* amorphous In-Ga-Zn oxide (In:Ga:Zn = 5:1:6), O atom (neighbours Ga at 2.07 Å (which has 4 O), In at 2.16 Å (4 O), In at 2.18 Å (5 O), Zn at 2.18 Å (5 O); 2.15 Å from the defect) at an O vacancy (charge 0; the missing O was bonded to 2 In and 1 Ga; nearest metals In at 1.6 Å, Ga at 1.7 Å, In at 2.4 Å, Zn at 3.3 Å and In at 3.6 Å): r2SCAN with a full core hole (remark: such values missed their lab check; a learned potential made the glass; it may ionize in a larger cell) O K-edge absorption onset shift relative to the same atom without the defect -0.18 eV, shift of the intensity-weighted mean energy of the O K-edge absorption vs. the same atom with the defect absent -0.42 eV
* a-GaZnO (Ga:Zn = 1:5), O atom (neighbours Zn at 1.88 Å (which has 3 O), Ga at 1.94 Å (4 O), Zn at 2.13 Å (5 O), Zn at 2.15 Å (4 O); 2.12 Å from the defect) at an O vacancy (charge +2; the missing O was bonded to 4 Zn; nearest metals Zn at 1.9 Å, Zn at 2.0 Å, Zn at 2.3 Å, Zn at 2.4 Å and Ga at 2.9 Å): LAK with a full core hole on r2SCAN geometries (remark: such values missed their lab check; a learned potential made the glass) O K-edge absorption onset shift relative to the same atom without the defect -0.16 eV, shift of the intensity-weighted mean energy of the O K-edge absorption vs. the same atom with the defect absent -0.21 eV
* a-InZnO (In:Zn = 5:1), O atom (neighbours In at 2.10 Å (which has 5 O), In at 2.12 Å (5 O), In at 2.30 Å (6 O), In at 2.31 Å (5 O); 2.43 Å from the defect) at an O vacancy (charge 0; the missing O was bonded to 4 In; nearest metals In at 1.9 Å, In at 2.3 Å, In at 2.5 Å, In at 2.7 Å and Zn at 3.1 Å): r2SCAN with half a core hole (remark: such values missed their lab check; a learned potential made the glass; it may ionize in a larger cell) O K-edge absorption onset shift relative to the same atom without the defect -0.40 eV, shift of the intensity-weighted mean energy of the O K-edge absorption vs. the same atom with the defect absent -0.47 eV
* a-InZnO (In:Zn = 2:1), O atom (neighbours Zn at 1.92 Å (which has 4 O), In at 2.05 Å (5 O), In at 2.12 Å (5 O); 2.5 Å from the defect) at an O vacancy (charge +2; the missing O was bonded to 3 In and 1 Zn; nearest metals In at 2.3 Å, In at 2.5 Å, In at 2.6 Å, In at 2.8 Å and Zn at 2.9 Å): r2SCAN with half a core hole (remark: such values missed their lab check; a learned potential made the glass; includes a lasting rearrangement of the glass) O K-edge absorption onset shift relative to the same atom without the defect -0.27 eV, shift of the intensity-weighted mean energy of the O K-edge absorption vs. the same atom with the defect absent 0.04 eV
* amorphous oxide with a metal composition of In:Ga:Zn = 2:1:3, O atom (of a hydroxyl; neighbours Zn at 2.03 Å (which has 4 O), In at 2.16 Å (5 O), In at 2.41 Å (6 O); H at 1.019 Å; 1.02 Å from the defect) at interstitial H (charge +1; as a hydroxyl; nearest metals Zn at 2.4 Å, Zn at 2.4 Å, In at 2.7 Å, In at 2.8 Å and In at 2.8 Å): r2SCAN with a full core hole (remark: such values missed their lab check; a learned potential made the glass) O K-edge absorption onset shift relative to the same atom without the defect 1.57 eV, shift of the intensity-weighted mean energy of the O K-edge absorption vs. the same atom with the defect absent 1.40 eV
* amorphous Ga-Zn oxide (Ga:Zn = 1:1), O atom (neighbours Ga at 1.81 Å (which has 4 O), Zn at 1.91 Å (4 O), Zn at 1.96 Å (4 O); 2.28 Å from the defect) at an O vacancy (charge +2; the missing O was bonded to 2 Ga and 1 Zn; nearest metals Ga at 2.0 Å, Ga at 2.1 Å, Zn at 2.1 Å, Ga at 2.2 Å and Ga at 3.2 Å): LAK with a full core hole on r2SCAN geometries (remark: such values missed their lab check; a learned potential made the glass; includes a lasting rearrangement of the glass) O K-edge absorption onset shift relative to the same atom without the defect -1.04 eV, shift of the intensity-weighted mean energy of the O K-edge absorption vs. the same atom with the defect absent 0.07 eV
* a-GaZnO (Ga:Zn = 2:1), O atom (neighbours Ga at 1.85 Å (which has 4 O), Ga at 1.92 Å (4 O), Ga at 1.96 Å (5 O); 2.21 Å from the defect) at an O vacancy (charge +2; the missing O was bonded to 3 Ga; nearest metals Ga at 2.0 Å, Ga at 2.2 Å, Ga at 2.4 Å, Zn at 3.1 Å and Ga at 3.1 Å): r2SCAN with a full core hole (remark: such values missed their lab check; a learned potential made the glass) O K-edge absorption onset shift relative to the same atom without the defect 0.46 eV, shift of the intensity-weighted mean energy of the O K-edge absorption vs. the same atom with the defect absent -0.14 eV
* amorphous oxide with a metal composition of In:Ga:Zn = 2:1:1, O atom (neighbours Ga at 1.85 Å (which has 3 O), Zn at 1.93 Å (5 O), In at 2.07 Å (5 O); 2.33 Å from the defect) at an O vacancy (charge 0; the missing O was bonded to 1 In and 2 Ga; nearest metals Ga at 1.1 Å, Ga at 1.7 Å, In at 2.6 Å, In at 3.0 Å and Zn at 3.3 Å): LAK with a full core hole on r2SCAN geometries (remark: such values missed their lab check; a learned potential made the glass) O K-edge absorption onset shift relative to the same atom without the defect -1.15 eV, shift of the intensity-weighted mean energy of the O K-edge absorption vs. the same atom with the defect absent 0.52 eV
* amorphous oxide with a metal composition of In:Ga:Zn = 1:1:2, O atom (neighbours Zn at 1.88 Å (which has 3 O), Zn at 1.93 Å (5 O), Zn at 1.94 Å (4 O); 3.32 Å from the defect) at an O vacancy (charge 0; the missing O was bonded to 2 In and 2 Zn; nearest metals Zn at 1.7 Å, In at 2.0 Å, In at 2.1 Å, Zn at 2.4 Å and In at 3.2 Å): r2SCAN with a full core hole (remark: such values missed their lab check; a learned potential made the glass) O K-edge absorption onset shift relative to the same atom without the defect -0.30 eV, shift of the intensity-weighted mean energy of the O K-edge absorption vs. the same atom with the defect absent 0.27 eV
* amorphous oxide with a metal composition of In:Ga:Zn = 1:3:6, O atom (neighbours Ga at 1.84 Å (which has 4 O), Zn at 1.84 Å (3 O), Ga at 1.87 Å (4 O); 3.2 Å from the defect) at an O vacancy (charge +2; the missing O was bonded to 2 Ga and 1 Zn; nearest metals Ga at 1.8 Å, Zn at 1.9 Å, Ga at 2.7 Å, In at 3.1 Å and Zn at 3.1 Å): r2SCAN with half a core hole (remark: such values missed their lab check; a learned potential made the glass) O K-edge absorption onset shift relative to the same atom without the defect -0.17 eV, shift of the intensity-weighted mean energy of the O K-edge absorption vs. the same atom with the defect absent 0.12 eV
* amorphous In-Ga-Zn oxide (In:Ga:Zn = 4:2:3), O atom (of a hydroxyl; neighbours Zn at 2.10 Å (which has 4 O), In at 2.16 Å (6 O), In at 2.25 Å (6 O); H at 0.989 Å; 0.99 Å from the defect) at interstitial H (charge +1; as a hydroxyl; nearest metals Zn at 2.4 Å, Zn at 2.5 Å, Ga at 2.6 Å, In at 2.7 Å and In at 2.8 Å): r2SCAN with half a core hole (remark: such values missed their lab check; a learned potential made the glass) O K-edge absorption onset shift relative to the same atom without the defect 1.71 eV, shift of the intensity-weighted mean energy of the O K-edge absorption vs. the same atom with the defect absent 1.57 eV
* a-InZnO (In:Zn = 1:5), O atom (neighbours Zn at 1.97 Å (which has 4 O), Zn at 1.98 Å (5 O), Zn at 2.07 Å (4 O), In at 2.16 Å (5 O); 2.86 Å from the defect) at an O vacancy (charge +2; the missing O was bonded to 2 In and 2 Zn; nearest metals In at 1.8 Å, Zn at 2.2 Å, Zn at 2.5 Å, In at 2.9 Å and Zn at 3.2 Å): r2SCAN with a full core hole (remark: such values missed their lab check; a learned potential made the glass) O K-edge absorption onset shift relative to the same atom without the defect -1.79 eV, shift of the intensity-weighted mean energy of the O K-edge absorption vs. the same atom with the defect absent -0.01 eV
* a-InGaO (In:Ga = 2:1), O atom (of a hydroxyl; neighbours Ga at 1.96 Å (which has 5 O), Ga at 2.28 Å (5 O), In at 2.28 Å (6 O); H at 0.990 Å; 0.99 Å from the defect) at interstitial H (charge +1; as a hydroxyl; nearest metals Ga at 2.4 Å, In at 2.6 Å, Ga at 2.7 Å, In at 2.7 Å and Ga at 2.8 Å): r2SCAN with half a core hole (remark: such values missed their lab check; a learned potential made the glass) O K-edge absorption onset shift relative to the same atom without the defect 1.94 eV, shift of the intensity-weighted mean energy of the O K-edge absorption vs. the same atom with the defect absent 1.12 eV
* amorphous In-Ga oxide (In:Ga = 1:2), O atom (neighbours Ga at 1.88 Å (which has 4 O), Ga at 1.93 Å (4 O), In at 2.12 Å (6 O); 2.1 Å from the defect) at an O vacancy (charge +2; the missing O was bonded to 3 In and 1 Ga; nearest metals Ga at 2.3 Å, In at 2.3 Å, In at 2.4 Å, In at 2.7 Å and Ga at 2.9 Å): r2SCAN with half a core hole (remark: such values missed their lab check; a learned potential made the glass) O K-edge absorption onset shift relative to the same atom without the defect -0.40 eV, shift of the intensity-weighted mean energy of the O K-edge absorption vs. the same atom with the defect absent -0.43 eV
* amorphous In-Zn oxide (In:Zn = 1:2), O atom (of a hydroxyl; neighbours Zn at 1.88 Å (which has 4 O), In at 2.13 Å (5 O); H at 1.016 Å; 1.02 Å from the defect) at interstitial H (charge +1; as a hydroxyl; nearest metals Zn at 2.3 Å, In at 2.7 Å, Zn at 2.8 Å, In at 2.9 Å and Zn at 3.0 Å): r2SCAN with a full core hole (remark: such values missed their lab check; a learned potential made the glass; includes a lasting rearrangement of the glass) O K-edge absorption onset shift relative to the same atom without the defect 1.11 eV, shift of the intensity-weighted mean energy of the O K-edge absorption vs. the same atom with the defect absent 0.76 eV
* amorphous In-Ga-Zn oxide (In:Ga:Zn = 1:2:1), O atom (of a hydroxyl; neighbours Ga at 1.99 Å (which has 5 O), Zn at 2.25 Å (4 O), In at 2.28 Å (6 O); H at 1.003 Å; 1.0 Å from the defect) at interstitial H (charge +1; as a hydroxyl; nearest metals Zn at 2.3 Å, In at 2.4 Å, Ga at 2.6 Å, In at 2.6 Å and Ga at 2.8 Å): LAK with a full core hole on r2SCAN geometries (remark: such values missed their lab check; a learned potential made the glass) O K-edge absorption onset shift relative to the same atom without the defect 1.62 eV, shift of the intensity-weighted mean energy of the O K-edge absorption vs. the same atom with the defect absent 0.90 eV
* a-InGaO (In:Ga = 1:1), O atom (neighbours In at 2.04 Å (which has 5 O), In at 2.07 Å (5 O), In at 2.10 Å (5 O); 2.58 Å from the defect) at an O vacancy (charge +2; the missing O was bonded to 3 In and 1 Ga; nearest metals In at 2.4 Å, In at 2.5 Å, Ga at 2.7 Å, In at 2.7 Å and Ga at 3.2 Å): r2SCAN with a full core hole (remark: such values missed their lab check; a learned potential made the glass; the structure isn't a minimum in HSE06) O K-edge absorption onset shift relative to the same atom without the defect -0.41 eV, shift of the intensity-weighted mean energy of the O K-edge absorption vs. the same atom with the defect absent -0.15 eV